Calculated properties

Task: estimate the SevenNet-0 (machine-learned potential) result for LuTaAs₂ (space group #194).
Answer: bulk modulus 114 GPa

Q: What does PBEsol give for TaWTi₂C₄ (space group #156)?
A: The lowest optical phonon at the zone centre (negative if imaginary) is 51.80 cm⁻¹.

Task: estimate the r²SCAN result for CrCo₃ (space group #221).
Answer: density of states within about 0.2 eV of the Fermi level 1.359 states/eV per atom and mean Fermi velocity 2.216 10⁵ m/s

Q: What does PBEsol give for Pb3Ge4 (space group R-3m) (remark: doubtful; metallic, and in good metals electrons carry most of the heat; the lattice part leaves out scattering by electrons, so may be too high)?
A: The mean lattice thermal conductivity at 300 K is 4.315 W/(m K), the lattice thermal conductivity across the c axis at 300 K is 4.792 W/(m K), the lattice thermal conductivity along the c axis at 300 K is 3.360 W/(m K) and the mean lattice thermal conductivity at 300 K with a single isotope of each element is 4.384 W/(m K).

Task: estimate the PET-MAD-S 1.6 (machine-learned potential) result for Al₅Bi₃Se₃ (space group #25).
Answer: lowest optical phonon at the zone centre (negative if imaginary) 35.55 cm⁻¹, mean lattice thermal conductivity at 300 K 6.451 W/(m K) and mean lattice thermal conductivity at 300 K with a single isotope of each element 6.552 W/(m K)

Q: What does r²SCAN give for Sc₄TiVNi₆ (space group #12) (under 5 GPa pressure)?
A: The lattice constant a is 8.345 Å, the lattice constant b is 6.043 Å, the lattice constant c is 7.085 Å, the density is 6.136 g/cm³, the mean distance to the nearest neighbour is 2.467 Å and the shortest distance from Ti to its first shell of neighbours is 2.418 Å.

Task: estimate the r²SCAN result for ZnAl2B6 (space group P6/mmm).
Answer: density of states within about 0.2 eV of the Fermi level 0.091 states/eV per atom

Task: estimate the LDA result for Ca₃Al₂Te₆ (space group #146) ((0001)-plane biaxial strain: -1%).
Answer: calculated smallest direct gap 1.079 eV

Task: estimate the r²SCAN result for HfRuIrGa (space group #216).
Answer: density 14.74 g/cm³, mean distance to the nearest neighbour 2.706 Å, lattice constant a 6.249 Å and mean distance from the Hf site to its 8 nearest neighbours 2.706 Å

Task: estimate the r²SCAN result for ordered Mg₀.₄Cd₀.₆S (space group #166) ((101̄0)-plane biaxial strain: +1%).
Answer: static permittivity 24

Q: What does HSE06 give for Co2Ni2GeSi (space group P4mm) (remark: doubtful)?
A: The volume is 12 Å³ per atom.

Q: What does LDA+SOC give for MgYPdRh (space group #216) (fixed MgYPdAg cell)?
A: The calculated band gap is 0.0 eV.